Calculated properties

NaAg2Cu3Cl6 [P31m] by HSE (remark: doubtful: it includes the strain energy of another functional's geometry) → energy of mixing ΔE_mix (reference states: AgCuCl2 and NaCuCl2, both in space group P3m1) -4.798 meV/atom